We ran PBE0-D3(BJ) on the gas-phase reaction Co(tfac)2 → Co(tfac) + tfac (tfac: trifluoroacetylacetonato) and found that its Co-O bond distance to the departing ligand in the reactant complex is 1.932 Å, its summed Wiberg-Mayer bond order to the departing ligand is 0.61, its q_Bader(leaving ligand) in the reactant is -0.71 e and its bond snapping energy (electronic, unrelaxed fragments) is 521 kJ mol⁻¹.